Calculated properties

Within ωB97X-D3(BJ), gaseous TiCl3(Me-amd)⁺ (doublet, cation of: trichloro(N,N'-dimethylacetamidinato)titanium) is found to have a Hirshfeld atomic charge of Ti of 0.46 e, a lowest Hirshfeld (stockholder) charge at any one chlorine centre of -0.08 e, a most positive stockholder (Hirshfeld) charge of any Cl atom of -0.06 e, a Hirshfeld partial charge on N,N'-dimethylacetamidinate of 0.74 e, an integrated spin density on the Ti atom (Hirshfeld partitioning) of 0.00 and a lowest Hirshfeld spin population among the chlorine atoms of 0.00.